* the reaction (CH3)2NNH2* → CH3N(CH2)NH2* + H* on Mo(110) precovered with 1.7 C6H6 per nm², 1.75 nm² cell: rev-vdW-DF2 (remark: this method missed its lab check on clean surfaces' barriers; any barrier to entering the layer is left out) transition-state level on the energy profile, with the gas-phase reactant as zero -1.00 eV